Simulation summary

At the r2SCAN level, tetragonal LaPdBN in P4/nmm, #129 shows an interband ε2 (3 eV) of 8.8 and an interband ε2 (5 eV) of 5.3.
According to r2SCAN, cubic Ca-Mg-Cu compound CaMgCu₄ in F4̄3m, #216 has a nearest neighbours (Cu–Cu) of 2.52 Å, a nearest neighbours (Ca–Cu) of 2.98 Å and a nearest neighbours (Mg–Cu) of 2.98 Å.
At the HSE06 level, Li2UF5 in Pmmn shows a sizes of the largest moments within atomic spheres (U) of 2.53 μB.
According to r2SCAN, tetragonal Ba-Ca-Ga-Sn compound Ba₂CaGa₃Sn₄ in P4̄m2, #115 has a field gradient Vzz (Ba) of -3.61 ×10²¹ V/m², a field gradient's asymmetry (Ba) of 0.93, a quadrupole coupling size (Ba) of 20.6 MHz, a highest NQR line (Ba) of 11.7 MHz, a field gradient Vzz (Ca) of -1.72 ×10²¹ V/m² and a field gradient's asymmetry (Ca) of 0.00.
At the HSE06 level, hexagonal CdS (cadmium sulfide) in P6₃mc, #186 shows a computed band gap of 2.17 eV. In the lab, CdS (phase not stated) shows a band gap of 2.42 eV (direct, bulk).
At the r2SCAN level, tetragonal ZnRuTaO₆ (zinc ruthenium tantalum oxide) in P4₂nm, #102 shows a hole mass (in the ab plane) of 1.6 m_e and a hole mass (along c) of 20 m_e.
At the r²SCAN+rVV10 level, K4AuHI2 in P2/m shows a nearest neighbours (K–H) of 3.09 Å, a nearest neighbours (K–Au) of 3.26 Å and a nearest neighbours (K–I) of 3.39 Å.
According to r2SCAN, orthorhombic Nb-In-Al compound Nb₁₂In₃Al in Pmmm, #47 has a computed band gap of 0.00 eV.